r2SCAN+rVV10 gives a (1 0 0) slab of tetragonal CrBO4 (space group I-4) (t_film = 4.6 Å) an E_vac − E_CBM of 6.37 eV.
r2SCAN meta-GGA gives a (0 1 0) slab of monoclinic Cd2MgO3 (space group Cc) (t_film = 10.4 Å) an E_vac − E_CBM of 4.36 eV.
HSE06 hybrid DFT predicts that the (11-20) surface of CdHg2Zn2S5 (space group R3m) (6.0 Å film) has an E_vac − E_CBM of 3.97 eV.
r2SCAN+rVV10 gives a (11-20) slab of rhombohedral OsCoF6 (space group R-3) (t_film = 7.8 Å) an E_vac − E_CBM of 6.14 eV.
DFT-LDA gives a (11-20) slab of trigonal Al2In2AsSb3 (space group P3m1) (t_film = 4.4 Å) an E_vac − E_CBM of 3.73 eV.
N12 predicts that the (110) surface of Cs2SiH6 (space group Fm-3m) (5.9 Å film) has an E_vac − E_CBM of 1.62 eV.
TASK gives a (11-20) slab of hexagonal AuLiC2 (space group P-6m2) (t_film = 16.9 Å) an E_vac − E_CBM of 4.17 eV.
DFT-LDA gives a two-dimensional (2D) nanosheet of monoclinic Mo2WSe4Te2 (space group Cm) (1 ML) (remark: doubtful) an E_vac − E_CBM of 4.36 eV.
r2SCAN meta-GGA predicts that a (0 0 1) slab of monoclinic AlCsSe2 (space group C2/c) (t_film = 22.2 Å) has an E_vac − E_CBM of 2.27 eV.
r2SCAN meta-GGA gives the (010) surface of CdZn4S2Te3 (space group Cm) (6.2 Å film) an E_vac − E_CBM of 3.48 eV.
HISS predicts that a two-dimensional (2D) nanosheet of rhombohedral Bi2BaO4 (space group R-3m) (3-layer-thick film) has an E_vac − E_CBM of 1.71 eV.
r2SCAN meta-GGA predicts that a (0 1 0) slab of monoclinic In5NP2As2 (space group Cm) (t_film = 6.1 Å) has an E_vac − E_CBM of 4.21 eV.